DFT results

Q: What does HSE06+SOC give for trigonal GaBaGeH in P3m1?
A: The intrinsic Seebeck coefficient at 600 K with DOS scattering is -416 μV/K and the intrinsic Seebeck coefficient at 900 K with DOS scattering is -254 μV/K.

Q: What does r2SCAN+SOC give for beta-Hg3K2Ge2S8?
A: The intrinsic Seebeck coefficient at 900 K with DOS scattering is -822 μV/K.

Q: What does HSE06+SOC give for monoclinic Ca5P8 in C2/m?
A: The intrinsic Seebeck coefficient at 900 K with DOS scattering is -526 μV/K.

Task: estimate the HSE06+SOC result for tetragonal Sr2Ba2P2O in I4/mmm.
Answer: intrinsic Seebeck coefficient at 600 K with DOS scattering -638 μV/K and intrinsic Seebeck coefficient at 900 K with DOS scattering -546 μV/K

Q: What does HSE06+SOC give for monoclinic AuYSrTe3 in P2_1/m?
A: The intrinsic Seebeck coefficient at 600 K with DOS scattering is -158 μV/K and the intrinsic Seebeck coefficient at 900 K with DOS scattering is -174 μV/K.

Task: estimate the r2SCAN+SOC result for tetragonal In5AgSe4S4 in P-42m (remark: The undoped crystal's own electrons and holes change the coefficient by 10 μV/K or more up to 10¹⁸ per cm³ at 600 K and up to 10¹⁹ at 900 K, and the second set's often at heavier doping and lower temperature too. Those values, of which some even have their sign reversed, hang on the gap, and on giving electrons and holes the same relaxation time. r2SCAN usually makes a gap too narrow. HSE06 gives these bands a gap of 1.21 eV).
Answer: intrinsic Seebeck coefficient at 600 K with DOS scattering -513 μV/K and intrinsic Seebeck coefficient at 900 K with DOS scattering -333 μV/K

Task: estimate the r2SCAN+SOC result for orthorhombic ordered Ba1.5Sr0.5Ge in Ibam (remark: The undoped crystal's own electrons and holes change the coefficient by 10 μV/K or more up to 10¹⁹ per cm³ at 300 K, up to 10¹⁹ at 600 K and up to 10²⁰ at 900 K, and the second set's often at heavier doping and lower temperature too. Those values, of which some even have their sign reversed, hang on the gap, and on giving electrons and holes the same relaxation time. r2SCAN usually makes a gap too narrow. HSE06 gives these bands a gap of 0.24 eV).
Answer: intrinsic Seebeck coefficient at 300 K with DOS scattering -169 μV/K, intrinsic Seebeck coefficient at 600 K with DOS scattering -108 μV/K and intrinsic Seebeck coefficient at 900 K with DOS scattering -76 μV/K

Task: estimate the HSE06+SOC result for monoclinic AuAgBaSiTe4 in C2.
Answer: intrinsic Seebeck coefficient at 300 K with DOS scattering 217 μV/K, intrinsic Seebeck coefficient at 600 K with DOS scattering 110 μV/K and intrinsic Seebeck coefficient at 900 K with DOS scattering 79 μV/K

Task: estimate the r2SCAN+SOC result for tetragonal Cu3SbSe4 in I-42m (remark: The undoped crystal's own electrons and holes change the coefficient by 10 μV/K or more up to 10²¹ per cm³ at 300 K, up to 10²¹ at 600 K and up to 10²¹ at 900 K, and the second set's often at heavier doping and lower temperature too. Those values hang on the overlap, and on giving electrons and holes the same relaxation time. r2SCAN can close a real gap. HSE06 gives these bands no gap).
Answer: intrinsic Seebeck coefficient at 300 K with DOS scattering 12 μV/K, intrinsic Seebeck coefficient at 600 K with DOS scattering 17 μV/K and intrinsic Seebeck coefficient at 900 K with DOS scattering 20 μV/K

Q: What does HSE06+SOC give for B1 ScP?
A: The intrinsic Seebeck coefficient at 300 K with DOS scattering is -2 μV/K, the intrinsic Seebeck coefficient at 600 K with DOS scattering is -4 μV/K and the intrinsic Seebeck coefficient at 900 K with DOS scattering is -6 μV/K.

Task: estimate the r2SCAN+SOC result for triclinic W2CuLaO8 in P-1 (remark: The undoped crystal's own electrons and holes change the coefficient by 10 μV/K or more up to 10¹⁸ per cm³ at 900 K, and the second set's often at heavier doping and lower temperature too. Those values hang on the gap, and on giving electrons and holes the same relaxation time. r2SCAN usually makes a gap too narrow. HSE06 gives these bands a gap of 2.64 eV).
Answer: intrinsic Seebeck coefficient at 900 K with DOS scattering -37 μV/K

Q: What does r2SCAN+SOC give for tetragonal HfBa2S4 in I4/mmm (remark: The undoped crystal's own electrons and holes change the coefficient by 10 μV/K or more up to 10¹⁸ per cm³ at 900 K, and the second set's often at heavier doping and lower temperature too. Those values hang on the gap, and on giving electrons and holes the same relaxation time. r2SCAN usually makes a gap too narrow. HSE06 gives these bands a gap of 1.62 eV)?
A: The intrinsic Seebeck coefficient at 600 K with DOS scattering is -988 μV/K and the intrinsic Seebeck coefficient at 900 K with DOS scattering is -674 μV/K.

Task: estimate the HSE06+SOC result for trigonal MoW2Se4S2 in P3m1.
Answer: intrinsic Seebeck coefficient at 600 K with DOS scattering -136 μV/K and intrinsic Seebeck coefficient at 900 K with DOS scattering -166 μV/K

Q: What does HSE06+SOC give for NaNbS2 in P63/mmc?
A: The intrinsic Seebeck coefficient at 600 K with DOS scattering is 702 μV/K and the intrinsic Seebeck coefficient at 900 K with DOS scattering is 448 μV/K.

Task: estimate the r2SCAN+SOC result for monoclinic SnY4Te4 in C2/m (remark: The undoped crystal's own electrons and holes change the coefficient by 10 μV/K or more up to 10²⁰ per cm³ at 300 K, up to 10²⁰ at 600 K and up to 10²⁰ at 900 K, and the second set's often at heavier doping and lower temperature too. Those values, of which some even have their sign reversed, hang on the overlap, and on giving electrons and holes the same relaxation time. r2SCAN can close a real gap. HSE06 gives these bands no gap).
Answer: intrinsic Seebeck coefficient at 300 K with DOS scattering -13 μV/K, intrinsic Seebeck coefficient at 600 K with DOS scattering -15 μV/K and intrinsic Seebeck coefficient at 900 K with DOS scattering -20 μV/K

Task: estimate the HSE06+SOC result for Ag2HgSiSe3S in Cm.
Answer: intrinsic Seebeck coefficient at 600 K with DOS scattering -1014 μV/K and intrinsic Seebeck coefficient at 900 K with DOS scattering -678 μV/K

Q: What does HSE06+SOC give for tetragonal GaInCu2S4 in I-4?
A: The intrinsic Seebeck coefficient at 900 K with DOS scattering is -908 μV/K.

Task: estimate the HSE06+SOC result for monoclinic La3Si3Cl2 in C2/m.
Answer: intrinsic Seebeck coefficient at 300 K with DOS scattering -22 μV/K, intrinsic Seebeck coefficient at 600 K with DOS scattering -33 μV/K and intrinsic Seebeck coefficient at 900 K with DOS scattering -34 μV/K

Task: estimate the HSE06+SOC result for Ag2MgSnTe4 in I-4.
Answer: intrinsic Seebeck coefficient at 600 K with DOS scattering -683 μV/K and intrinsic Seebeck coefficient at 900 K with DOS scattering -419 μV/K

Task: estimate the HSE06+SOC result for monoclinic ScCuCaSe3 in P2_1/m.
Answer: intrinsic Seebeck coefficient at 600 K with DOS scattering -626 μV/K and intrinsic Seebeck coefficient at 900 K with DOS scattering -479 μV/K

Task: estimate the r2SCAN+SOC result for Cu2ZrSe2S in C2/m (remark: The undoped crystal's own electrons and holes change the coefficient by 10 μV/K or more up to 10¹⁸ per cm³ at 600 K and up to 10¹⁹ at 900 K, and the second set's often at heavier doping and lower temperature too. Those values, of which some even have their sign reversed, hang on the gap, and on giving electrons and holes the same relaxation time. r2SCAN usually makes a gap too narrow. HSE06 gives these bands a gap of 1.15 eV).
Answer: intrinsic Seebeck coefficient at 300 K with DOS scattering 322 μV/K, intrinsic Seebeck coefficient at 600 K with DOS scattering -57 μV/K and intrinsic Seebeck coefficient at 900 K with DOS scattering -145 μV/K

Q: What does HSE06+SOC give for CaRu2P2 in I4/mmm?
A: The intrinsic Seebeck coefficient at 300 K with DOS scattering is -2 μV/K, the intrinsic Seebeck coefficient at 600 K with DOS scattering is -4 μV/K and the intrinsic Seebeck coefficient at 900 K with DOS scattering is -7 μV/K.

Q: What does r2SCAN+SOC give for orthorhombic La4N2S3 in Pnnm?
A: The intrinsic Seebeck coefficient at 900 K with DOS scattering is -470 μV/K.

Task: estimate the r2SCAN+SOC result for LaSc3S6 in P21/m (remark: The undoped crystal's own electrons and holes change the coefficient by 10 μV/K or more up to 10¹⁸ per cm³ at 900 K, and the second set's often at heavier doping and lower temperature too. Those values hang on the gap, and on giving electrons and holes the same relaxation time. r2SCAN usually makes a gap too narrow. HSE06 gives these bands a gap of 1.45 eV).
Answer: intrinsic Seebeck coefficient at 600 K with DOS scattering 233 μV/K and intrinsic Seebeck coefficient at 900 K with DOS scattering 122 μV/K

Q: What does r2SCAN+SOC give for cubic ordered Mg0.25Cd0.75Te in P-43m?
A: The intrinsic Seebeck coefficient at 900 K with DOS scattering is -782 μV/K.

Q: What does r2SCAN+SOC give for cubic AuSrBaP in F-43m (remark: The undoped crystal's own electrons and holes change the coefficient by 10 μV/K or more up to 10¹⁹ per cm³ at 900 K, and the second set's often at heavier doping and lower temperature too. Those values hang on the gap, and on giving electrons and holes the same relaxation time. r2SCAN usually makes a gap too narrow. HSE06 gives these bands a gap of 0.91 eV)?
A: The intrinsic Seebeck coefficient at 600 K with DOS scattering is -494 μV/K and the intrinsic Seebeck coefficient at 900 K with DOS scattering is -344 μV/K.

Q: What does HSE06+SOC give for monoclinic MoCaN3 in C2/m?
A: The intrinsic Seebeck coefficient at 900 K with DOS scattering is 147 μV/K.

Q: What does r2SCAN+SOC give for rhombohedral PbSb2Te4 in R-3m (remark: The undoped crystal's own electrons and holes change the coefficient by 10 μV/K or more up to 10¹⁸ per cm³ at 300 K, up to 10¹⁹ at 600 K and up to 10²⁰ at 900 K, and the second set's often at heavier doping and lower temperature too. Those values hang on the gap, and on giving electrons and holes the same relaxation time. r2SCAN usually makes a gap too narrow. HSE06 gives these bands a gap of 0.12 eV)?
A: The intrinsic Seebeck coefficient at 300 K with DOS scattering is -9 μV/K, the intrinsic Seebeck coefficient at 600 K with DOS scattering is -19 μV/K and the intrinsic Seebeck coefficient at 900 K with DOS scattering is -22 μV/K.

Task: estimate the HSE06+SOC result for orthorhombic RuNbP in Pnma.
Answer: intrinsic Seebeck coefficient at 300 K with DOS scattering -6 μV/K, intrinsic Seebeck coefficient at 600 K with DOS scattering -11 μV/K and intrinsic Seebeck coefficient at 900 K with DOS scattering -9 μV/K

Q: What does r2SCAN+SOC give for hexagonal Cu3P in P6_3cm (remark: The undoped crystal's own electrons and holes change the coefficient by 10 μV/K or more up to 10²¹ per cm³ at 300 K, up to 10²¹ at 600 K and up to 10²¹ at 900 K, and the second set's often at heavier doping and lower temperature too. Those values hang on the overlap, and on giving electrons and holes the same relaxation time. r2SCAN can close a real gap)?
A: The intrinsic Seebeck coefficient at 300 K with DOS scattering is 0 μV/K, the intrinsic Seebeck coefficient at 600 K with DOS scattering is 14 μV/K and the intrinsic Seebeck coefficient at 900 K with DOS scattering is 18 μV/K.

Task: estimate the r2SCAN+SOC result for rhombohedral GeP2S6 in R3 (remark: The undoped crystal's own electrons and holes change the coefficient by 10 μV/K or more up to 10¹⁸ per cm³ at 900 K, and the second set's often at heavier doping and lower temperature too. Those values hang on the gap, and on giving electrons and holes the same relaxation time. r2SCAN usually makes a gap too narrow. HSE06 gives these bands a gap of 1.79 eV).
Answer: intrinsic Seebeck coefficient at 600 K with DOS scattering -934 μV/K and intrinsic Seebeck coefficient at 900 K with DOS scattering -591 μV/K

Q: What does r2SCAN+SOC give for trigonal Mo2WTe2Se4 in P3m1 (remark: The undoped crystal's own electrons and holes change the coefficient by 10 μV/K or more up to 10¹⁹ per cm³ at 600 K and up to 10²⁰ at 900 K, and the second set's often at heavier doping and lower temperature too. Those values, of which some even have their sign reversed, hang on the gap, and on giving electrons and holes the same relaxation time. r2SCAN usually makes a gap too narrow. HSE06 gives these bands a gap of 0.69 eV)?
A: The intrinsic Seebeck coefficient at 300 K with DOS scattering is -670 μV/K, the intrinsic Seebeck coefficient at 600 K with DOS scattering is -409 μV/K and the intrinsic Seebeck coefficient at 900 K with DOS scattering is -289 μV/K.